Calculated properties

BaPdNiGa (R3m) was studied in PBEsol, where its volume equals 21.6 Å^3/atom. Within PBEsol, the (100) facet of Ti2RuSi2 (P4/mbm) (thickness t = 9.2 Å) is found to have an electronic density of states near the Fermi level (within about 0.2 eV) of 0.704 states/eV per atom. The In(Sb) defect (next to 3 Cr and 3 Fe) in CrFe3Sb4 (P-3m1) (substituted fraction x = 1/16) was studied in PBEsol+DMFT, where its largest local d moment surviving at long times in the paramagnet equals 3.476 μ_B and its max. instantaneous d moment equals 3.710 μ_B. Within HSE06, the (11-20) surface of Pd2NiAu (R-3m) (4.1 Å film) (remark: doubtful: it includes the strain energy of another functional's geometry) is found to have a surface energy per unit area of 1.48 J m⁻². Within HSE06, the V(N)^× defect in Hf3MnN (Cmcm) (30 atoms per supercell, pure elements as reference) (remark: doubtful: it includes the strain energy of another functional's geometry) is found to have a formation energy of 3.59 eV. Within r²SCAN, the V(S)^× defect (next to 3 Cd and 1 Mg) in Mg2Cd2S3Te (R3m) (32 atoms per supercell, pure elements as reference) is found to have a formation energy of 3.70 eV. Within r²SCAN, the (10-10) facet of CoAlF6 (R-3) (thickness t = 4.3 Å) is found to have a total magnetic moment per atom of 0.50 μB/atom. Within GAM, the (010) facet of ordered Hg0.5Zn0.5S (Cm) (thickness t = 3.9 Å) is found to have an electron affinity of 3.84 eV.